Computed values

zinc-blende GaAs (space group F-43m), Mn on Ga's site, charge -1, 5 unpaired electrons, no free-carrier scattering, 1e20 defects/cm³ by HSE06 (partly with r2SCAN force constants) + T-matrix and Boltzmann transport (remark: the same calculation in r2SCAN missed its lab check on dopants that give free carriers; the defect's scattering is probably a little low; leaves out scattering by the defect's spin or reorientation) → mean defect scattering rate of 0.5 THz phonons 0.025 ns⁻¹, mean defect scattering rate of 1 THz phonons 0.50 ns⁻¹, mean defect scattering rate of 1.5 THz phonons 5.1 ns⁻¹, mean defect scattering rate of 2 THz phonons 46 ns⁻¹, mean defect scattering rate of 3 THz phonons 28 ns⁻¹, mean defect scattering rate of 4 THz phonons 2.3 ns⁻¹
freestanding HfO₂ membrane with (011) faces and 8 cation layers, derived from the polar oIII polymorph (Pca2_1), polar along c, each face carrying 1 × 2 Cl in place of 1 O per 37 Å² by r2SCAN+rVV10 (remark: not checked against measurements; it may have no barrier to the lower form; only metastable; the k-mesh can miss a band edge) → bulk-referenced electron affinity (positive polarization face) 3.04 eV, EA (bulk band edge, negative polar face) 4.43 eV
Mo (110), bare, reaction C6H6N* + H2 → aniline + H* at a full inhibitor layer of aniline (bound by aniline → C6H6N* + ½ H2; 2.6 per nm²), cell footprint 1.54 nm² by optB88-vdW//r2SCAN+rVV10 (remark: r2SCAN+rVV10 missed its lab check on layers' densities and losses) → reaction energy to the adsorbed products, relative to the separated reactants -0.04 eV, reaction energy between isolated reactants and isolated products 2.02 eV, E(separated products) − E(separated reactants), with the surface annealed 1.67 eV, by-product desorption energy 2.07 eV
gas-phase protolysis SiH3N(CH3)2 + HCOOH → SiH2(N(CH3)2)(OCHO) + H2 by PBE0-D3(BJ)//ωB97X-D3(BJ) (remark: the same calculation in ωB97M-V missed its lab check on activation energies) → H(TS) − H(separated reactants) at 298 K on the singlet (S = 0) surface 70.4 kJ mol⁻¹
gaseous MoH(CO), name: carbonylhydridomolybdenum by B2GP-PLYP-D3(BJ)//ωB97X-D3(BJ) → relative electronic energy of the quartet state (sextet = 0) 0.16 eV
few-layer MoSe₂ (N = 4) stacked as AbA–BaB–AcA–CaC, stacking written from the bottom layer up, anion sites capitalized by HSE06 on r2SCAN+rVV10 geometries (remark: not checked against measurements) → calculated band-gap energy 1.53 eV
bare (0001)-oriented ruthenium surface, surface Ru atom (bonded to 9 Ru, and to N of the adsorbate; 0.1 Å above the adsorbate-free surface's top heavy atom) beside intact adsorbed NF3, coverage = 0.99/nm2 by r2SCAN+rVV10 (remark: at best metastable, as a reacted form is lower) → lower end of the Ru–Ru bond-length range 2.67 Å, d_max(Ru–Ru) 2.73 Å, distance from surface Ru to the bonded N atom of the adsorbate 2.04 Å
fragmentation of the cyclic adsorbate C(CH₂CH₃)(SiCl₂)CHCHCHCH into ethyl-Cp and SiCl₂ adspecies on the silicon-terminated (111) facet of CoSi₂ by optB88-vdW//rev-vdW-DF2 (remark: not checked against measurements) → surface reaction energy ΔE, each adsorbate in its own cell -0.26 eV
Al₂Sc (space group #227), V_Al defect by PBEsol + dilute-defect thermodynamics (remark: not checked against measurements) → E_f,eff (low T, stoichiometric composition) 1.50 eV
β-silicon nitride, Er_Si defect, defects of charge -1 at 1×10²⁰ cm⁻³, no scattering by free electrons or holes, mean over crystal directions by r2SCAN + T-matrix and Boltzmann transport (remark: this method missed its lab check on dopants that give free carriers; the defect's scattering is probably a little low; this method makes the pure crystal's conductivity far too high) → phonon heat conductivity at a temperature of 200 K 58.6 W/(m K), phonon heat conductivity at a temperature of 400 K 42.7 W/(m K), phonon heat conductivity at a temperature of 600 K 33.8 W/(m K)
gaseous CrOCl3⁺, singlet, cation of: trichlorooxochromium by r2SCAN-D4//ωB97X-D3(BJ) → ΔE(singlet → triplet) excluding zero-point energy 2.21 eV
the reaction Al(CH3CH(CH2)CH3)2(Cp)* → Al(CH3CH(CH2)CH3)(Cp)* + CH3CH(CH2)CH3* on Al/Ir-terminated IrAl(110) by RPBE//rev-vdW-DF2 → reaction barrier measured from the adsorbed reactant 0.32 eV, E_a,app (from the gas-phase reactant) -0.44 eV
pair of neutral Sc and Rh atoms in vacuum, lowest-energy electronic solution found, interaction potential in units of the bare nucleus–nucleus Coulomb energy by scalar-relativistic r2SCAN (remark: not checked against measurements) → V(r)/[Z₁Z₂e²/(4πε₀r)] at a separation of 0.25 Å 0.180, V(r)/[Z₁Z₂e²/(4πε₀r)] at a separation of 0.3 Å 0.144, V(r)/[Z₁Z₂e²/(4πε₀r)] at a separation of 0.35 Å 0.113, V(r)/[Z₁Z₂e²/(4πε₀r)] at a separation of 0.4 Å 0.0897, V(r)/[Z₁Z₂e²/(4πε₀r)] at a separation of 0.45 Å 0.0726, V(r)/[Z₁Z₂e²/(4πε₀r)] at a separation of 0.5 Å 0.0595
H-covered Ge(110) with one adatom bound to each topmost Ge, etch step (*Ge)(*GeH)GeF2 + HF(g) + H2O(g) → (*Ge)GeF3 + *GeH2 + H2O(g) (HF breaking the Ge-Ge chain bond, with H2O as the proton's relay; once the site has reacted with 1 HF), computational cell spanning 1.36 nm² in the surface plane by r2SCAN+rVV10 (remark: its k-points omit Γ, so the gap may be too wide) → slab LUMO energy vs. vacuum after reaction, with any gas-phase product removed -3.73 eV
amorphous InGaZnO4 (cooled at 270 K/ps), In atom (bonded to 6 O; 2.37 Å from the defect) at an O vacancy (charge +2; the missing O was bonded to 3 In and 1 Zn; nearest metals In at 1.8 Å, Zn at 2.2 Å, In at 2.4 Å, In at 2.6 Å and Zn at 3.3 Å) by HSE06 on r2SCAN geometries (remark: such values missed their lab check, which had only other elements; a learned potential made the glass; includes a lasting rearrangement of the glass) → ¹¹⁵In quadrupolar coupling constant C_Q 321 MHz
gas-phase reaction Si(CH3)3(N(CH3)2) + Si(CH3)(OSiH3)3 → Si(CH3)4 + Si(OSiH3)3(N(CH3)2), second reactant: a molecular model of a methyl; surface modeled: a low-k organosilicate by transition-state theory with Eckart tunneling on PW6B95-D3(BJ)//ωB97X-D3(BJ) (remark: not checked against measurements) → log10 rate constant (cm3 molecule-1 s-1, 100 °C, high-P limit) -49.1, log10 rate constant (cm3 molecule-1 s-1, 200 °C, high-P limit) -42.6, log10 rate constant (cm3 molecule-1 s-1, 300 °C, high-P limit) -38.3, log10 rate constant (cm3 molecule-1 s-1, 400 °C, high-P limit) -35.3
gas-phase reaction Al(CH3CH(CH3)O)(CH3)2 + Si(OH)(OSiH3)3 → Al(OSi(OSiH3)3)(CH3)2 + CH3CH(CH3)OH, second reactant: a molecular model of a lone silanol; surface modeled: silica by r2SCAN-D4//ωB97X-D3(BJ) (remark: not checked against measurements; the pair has a much lower bound form, so the molecule may stay on the site instead; the new group bends back onto the metal, which a surface may not allow) → reaction enthalpy ΔH_r (298 K) -35.5 kJ mol⁻¹
Ge:Hf₀.₅Zr₀.₅O₂ in the antipolar Pbca phase, 6.25 cation% Ge, in-plane lattice fixed to the polar phase's (001) plane at -1% biaxial strain, most stable orientation of this phase, one Hf₁₅Zr₁₅Ge₂O₆₄ special quasirandom structure by HSE06 on r2SCAN+rVV10 geometries (remark: not checked against measurements) → highest occupied level relative to that of the polar Pca2_1 film, aligned at the anions 0.10 eV, lowest unoccupied level relative to that of the polar Pca21 film, aligned at the anions -0.28 eV
In-Ga-Zn oxide (amorphous, 1:1:4 metal atomic ratio), O atom (neighbours Zn at 1.92 Å (which has 4 O), Zn at 2.00 Å (4 O), Zn at 2.01 Å (4 O), Zn at 2.05 Å (4 O); 2.42 Å from the defect) at an O vacancy (charge +2; the missing O was bonded to 1 Ga and 3 Zn; nearest metals Zn at 2.2 Å, Zn at 2.4 Å, Ga at 2.4 Å, Zn at 2.6 Å and Ga at 3.1 Å) by LAK ΔSCF on r2SCAN geometries (remark: not checked against measurements; a learned potential made the glass; without the cell's charged background, about 0.2 eV higher per unit of positive charge) → O 1s binding energy relative to the average for oxygen in the defect-free film 0.54 eV
flat, adsorbate-free Si-terminated (101̄0) surface of C40-NbSi₂, cut with its top layer 0.66 Å above the next (Si) layer, termination variant 1, primitive surface cell by r2SCAN → relaxation of the surface layer spacing d_12 (positive if it expands) -29.3 %
aqueous [Ce(H₃SiO₄)(H₂O)₇]²⁺ ion, dodecahedral, doublet, ligand bound by 1 O, protonated at O ×3; ligand, in any protonation state: silicate by ωB97M-V/SMD//B3LYP-D4 with no outer waters → ε_HOMO -8.833 eV, LUMO energy (may be a diffuse state) 0.217 eV, gas-to-solution transfer energy (continuum solvent model) -920.2 kJ mol⁻¹, dipole moment about the center of mass 14.75 D
gas-phase ion-pair formation e⁻ + FeCpEt(CO) → FeCpEt⁻ + CO⁺ + e⁻ by PBE0-D3(BJ)//ωB97X-D3(BJ) (remark: not checked against measurements; the double hybrid and the other functionals disagree; a ground state's spin is unsure) → thermochemical threshold at 0 K 14.20 eV
hexagonal gallium nitride, Nb_Ga defect, total magnetic moment 1 μB for q = +1 and 2 μB for q = 0 by HSE06 + one-dimensional multiphonon theory (remark: other routes probably dominate; such values missed their lab check badly, and real capture can be far faster) → direct NMP electron capture cross section, 300 K, charge state +1 2.4e-17 cm², direct NMP electron capture cross section, 150 K, charge state +1 2.5e-17 cm², direct NMP electron capture cross section, 450 K, charge state +1 2.5e-17 cm², nonradiative electron capture coefficient at room temperature, direct multiphonon emission, for a center initially in charge state +1 6.2e-10 cm³/s, thermal activation energy of σ_n near 300 K, electron capture at q = +1 0.00 eV
inverse perovskite La₃InN, r2SCAN lattice parameters and atomic positions by LAK (remark: without dispersion, so weakly bound layers or chains may lie too far apart) → ρλ at constant λ 25.8 ×10⁻¹⁶ Ω m²